DFT results

Q: What does r2SCAN+D3(BJ) give for ordered K4Sb2.5P0.5 in Cm (remark: doubtful: it includes the strain energy of another functional's geometry)?
A: The energy of mixing from K4Sb3 and K4P3 in the Cmcm structure is 16.86 meV/atom.